Calculated properties

Compound; Case; Method; Remark; ΔEr (each adsorbed species calculated separately) [eV]
the reaction CHC* → C2* + H* on Ru(0001) precovered with 11.8 F per nm²; 1.02 nm² cell; r2SCAN+rVV10//rev-vdW-DF2; "not checked against measurements; the layer rearranges into a higher form than its reference, and a lower one may exist"; 1.44
elementary step *Si(CH₃)₃(OC(CH₃)(CHC(CH₃)(O))) → *Si(CH₃)₂(OC(CH₃)(CHC(CH₃)(O))) + *CH₃ over Mo(110); -; rev-vdW-DF2; not checked against measurements; -0.76